Calculated properties

compound	symmetry	method	result
Ir1 La5 Se4	I4/mmm	r2SCAN+rVV10	formation energy from the elements -1.96 eV per atom
Rh2 Sn1 Y1	P4/mmm	r2SCAN	⟨V_Bader⟩(Y) 13.2 Å³; ⟨V_Bader⟩(Rh) 20.1 Å³; ⟨V_Bader⟩(Sn) 19.0 Å³
C26H20N2O8	P-1	r2SCAN+rVV10	calculated E_gap 2.92 eV
BaCuPd2F8	P-1	r2SCAN	separation of the two highest valence bands in the VBM spin channel 0.00 eV